First-principles data

| formula | space group | system | method | result |
|---|---|---|---|---|
| Mg5Cu4Zn | P4/mmm | - | GGA-PBEsol | theoretical band gap 0.00 eV |
| MgAu8Al2 | P-1 | neutral Au monovacancy (VAu) (13-fold site), 33-atom cell | GGA-PBEsol | density of states within about 0.4 eV of the Fermi level 0.259 states/eV per atom |